[r2SCAN meta-GGA] orthorhombic Sr2Fe3O5 (strontium iron oxide) (Cmmm), alternating spin-up and spin-down (001) planes: calculated bandgap = 0.00 eV